Simulation summary

With MACE-MPA-0 (machine-learned potential), we obtain for tetragonal InAl4Sb5 (I-4m2) (remark: without LO-TO splitting) a highest zone-center phonon frequency of 289 cm⁻¹. With PBEsol, we obtain for trigonal In2AlP2As (P3m1) (remark: without LO-TO splitting) a highest zone-center phonon frequency of 422 cm⁻¹. Calculations on tetragonal La2Zn2PSbO2 (P4mm) (+3% uniaxial strain along [100], other dimensions held) with PET-OMAD-S (machine-learned potential) (remark: without LO-TO splitting) yield a highest zone-center phonon frequency of 357 cm⁻¹. Calculations on KTlGe2Br6 (R3) with r2SCAN (remark: without LO-TO splitting) yield a highest zone-center phonon frequency of 212 cm⁻¹. With PBEsol, we obtain for orthorhombic Mg2HgZnTe4 (Pmm2) (+1.6% biaxial strain in the (100) plane, other dimensions held) (remark: without LO-TO splitting) a highest zone-center phonon frequency of 251 cm⁻¹. With PBEsol, we obtain for V4FeW3 (Im-3m) (remark: without LO-TO splitting) a highest zone-center phonon frequency of 326 cm⁻¹. With PET-OMat-S (machine-learned potential), we obtain for orthorhombic Pb2SnSeTe2 (Imm2) (remark: without LO-TO splitting) a highest zone-center phonon frequency of 113 cm⁻¹. Calculations on trigonal AgTlGeF6 (P312) (-1.5% biaxial strain in the (0001) plane) with r2SCAN (remark: without LO-TO splitting) yield a highest zone-center phonon frequency of 601 cm⁻¹. Calculations on NbIrCo (P63/mmc) with PET-OMat-S (machine-learned potential) (remark: without LO-TO splitting) yield a highest zone-center phonon frequency of 232 cm⁻¹. Calculations on trigonal In7Zn2 (P-31m) with PET-OMat-S (machine-learned potential) (remark: without LO-TO splitting) yield a highest zone-center phonon frequency of 128 cm⁻¹. Calculations on rhombohedral PbSnSSe (R-3m) with PBEsol (remark: without LO-TO splitting) yield a highest zone-center phonon frequency of 224 cm⁻¹. With PBEsol, we obtain for rhombohedral TiTa4 (R-3m) (remark: without LO-TO splitting) a highest zone-center phonon frequency of 192 cm⁻¹.